## gas-phase abstraction MoHCp(CO)3 + H → MoCp(CO)3 + H2
ωB97X-D3(BJ) results
Mo-H distance (reacting bond in the first reactant): 1.70 Å
Mo-H Mayer bond order (reacting bond in the first reactant): 0.72
Hirshfeld charge on the Mo in the first reactant: 0.30 e

## gaseous MoH2F⁻, quintet, anion of: fluorodihydridomolybdenum
ωB97X-D3(BJ) results
Mo-H distance (center to ligand): 1.778 Å
Mo-F distance: 2.032 Å
F-Mo-H angle: 137 degrees
H-Mo-H angle: 87 degrees

## reactant complex of the gas-phase protolysis MoH2Cp2 + CH3OH → MoH(CH3O)Cp2 + H2, singlet spin state
ωB97X-D3(BJ) results
Mo-H distance (bond that the reaction breaks): 1.68 Å
Mo-H Mayer bond order (bond that the reaction breaks): 0.83
H-O distance (bond that the reaction breaks): 0.97 Å
H-O Mayer bond order (bond that the reaction breaks): 0.93
Mo-O distance (bond that the reaction forms): 3.66 Å
Mo-O Mayer bond order (bond that the reaction forms): 0.00

## the gas-phase ligand exchange MoO2I2 + SiH(CH3)3 → MoH(O)2I + SiI(CH3)3
ωB97X-D3(BJ) results
Mo-H distance (new bond in the first product): 1.70 Å
Mo-H Mayer bond order (new bond in the first product): 0.93
Hirshfeld charge on the Mo in the first product: 0.79 e
Si-I distance (new bond in the second product): 2.45 Å
Si-I Mayer bond order (new bond in the second product): 1.06
Hirshfeld charge on the Si in the second product: 0.35 e

## reactant complex of the gas-phase reaction MoH2Cp2 + SiH3OH → MoH(OSiH3)Cp2 + H2, singlet; second reactant: a molecular model of a lone silanol, in its smallest model; surface modeled: silica
ωB97X-D3(BJ) results
Mo-H distance (bond that the reaction breaks): 1.68 Å
Mo-H Mayer bond order (bond that the reaction breaks): 0.83
H-O distance (bond that the reaction breaks): 0.98 Å
H-O Mayer bond order (bond that the reaction breaks): 0.87
Mo-O distance (bond that the reaction forms): 3.61 Å
Mo-O Mayer bond order (bond that the reaction forms): 0.00

## gaseous MoHCl3(thf)2, thf: tetrahydrofuran
PBE0-D3(BJ) results
Mo-H distance (centre to ligand): 1.675 Å
shortest Mo-Cl distance (centre to ligand): 2.297 Å
longest Mo-Cl distance (centre to ligand): 2.325 Å
shortest Mo-O distance (centre to ligand): 2.259 Å
longest Mo-O distance (centre to ligand): 2.271 Å
intrinsic atomic orbital charge on the central Mo: 1.13 e

## gas-phase ligand exchange between MoF5 and Si2H6 to form MoHF4 and SiH3SiH2F
ωB97X-D3(BJ) results
Mo-H distance (new bond in the first product): 1.65 Å
Mo-H Mayer bond order (new bond in the first product): 0.97
Hirshfeld charge on the Mo in the first product: 0.96 e
Si-F distance (new bond in the second product): 1.61 Å
Si-F Mayer bond order (new bond in the second product): 1.06
Hirshfeld charge on the Si at the reaction site in the second product: 0.33 e

## gas-phase ligand exchange between MoCl5 and AlH(CH3)2 to form MoHCl4 and Al(CH3)2Cl
ωB97X-D3(BJ) results
Mo-H distance (new bond in the first product): 1.64 Å
Mo-H Mayer bond order (new bond in the first product): 0.92
Hirshfeld charge on the Mo in the first product: 0.61 e
Al-Cl distance (new bond in the second product): 2.11 Å
Al-Cl Mayer bond order (new bond in the second product): 1.14
Hirshfeld charge on the Al in the second product: 0.58 e

## transition state of the gas-phase silylation MoH2Cp2 + SiH4 → MoH(SiH3)Cp2 + H2, S = 0 pathway
ωB97X-D3(BJ) results
Mo-H distance (breaking bond): 1.80 Å
Mo-H Mayer bond order (breaking bond): 0.43
H-Si distance (breaking bond): 1.73 Å
H-Si Mayer bond order (breaking bond): 0.55
Mo-Si distance (forming bond): 2.66 Å
Mo-Si Mayer bond order (forming bond): 0.62

## gas-phase silylation MoH2Cp2 + Si2H6 → MoH(SiH3)Cp2 + SiH4
ωB97X-D3(BJ) results
Mo-H distance (reacting bond in the first reactant): 1.67 Å
Mo-H Mayer bond order (reacting bond in the first reactant): 0.84
Hirshfeld charge on the Mo in the first reactant: 0.35 e
Si-Si distance (reacting bond in the second reactant): 2.33 Å
Si-Si Mayer bond order (reacting bond in the second reactant): 0.95
Hirshfeld charge on the Si at the reaction site in the second reactant: 0.2 e

## gaseous MoHBr4
PBE0-D3(BJ) results
Mo-H distance (centre to ligand): 1.645 Å
shortest Mo-Br distance (centre to ligand): 2.362 Å
longest Mo-Br distance (centre to ligand): 2.413 Å
intrinsic atomic orbital charge on the central Mo: 0.91 e
Bader charge on the central Mo: 1.65 e

## gas-phase reaction MoCl5 + SiH(OSiH3)3 → MoHCl4 + SiCl(OSiH3)3, second reactant: a molecular model of a hydride; surface modeled: silica
ωB97X-D3(BJ) results
Mo-H distance (new bond in the first product): 1.64 Å
Mo-H Mayer bond order (new bond in the first product): 0.92
Hirshfeld charge on the Mo in the first product: 0.61 e
Si-Cl distance (new bond in the second product): 2.06 Å
Si-Cl Mayer bond order (new bond in the second product): 1.12
Hirshfeld charge on the Si at the reaction site in the second product: 0.57 e

## gas-phase insertion MoH2Cp2 + SiH2 → MoH(SiH3)Cp2
ωB97X-D3(BJ) results
Mo-H distance (reacting bond in the first reactant): 1.67 Å
Mo-H Mayer bond order (reacting bond in the first reactant): 0.84
Hirshfeld charge on the Mo in the first reactant: 0.35 e

## gaseous MoH2Cl⁻, quintet, anion of: chlorodihydridomolybdenum
ωB97X-D3(BJ) results
Mo-H distance (center to ligand): 1.766 Å
Mo-Cl distance: 2.449 Å
Cl-Mo-H angle: 136 degrees
H-Mo-H angle: 88 degrees

## transition state of the gas-phase reaction MoH2Cp2 + cyclo[OSiH2OSiH2] → MoH(OSiH2OSiH3)Cp2, singlet path; second reactant: a molecular model of a siloxane ring of two Si; surface modeled: silica
ωB97X-D3(BJ) results
Mo-H distance (breaking bond): 2.17 Å
Mo-H Mayer bond order (breaking bond): 0.23
Si-O distance (breaking bond): 2.55 Å
Si-O Mayer bond order (breaking bond): 0.16
Mo-O distance (forming bond): 2.73 Å
Mo-O Mayer bond order (forming bond): 0.20

## Al in Fm-3m, Mo-H pair (Mo on Al's site and interstitial H), 108-site supercell
r²SCAN results
Mo-H distance (in the most stable configuration found): 1.75 Å